First-principles data

Na2SO4 in Fddd, #70 / r²SCAN+rVV10 / density 2.79 g/cm³ / energy above competing phases 8 meV/atom / cohesive energy 4.38 eV/atom; vs expt.: Na2SO4 (thenardite, Fddd): density = 2.7 g/cm³
CeTh7O16 in Fm-3m, #225 / r2SCAN / density 9.64 g/cm³ / energy above competing phases 4 meV/atom / cohesive energy 7.92 eV/atom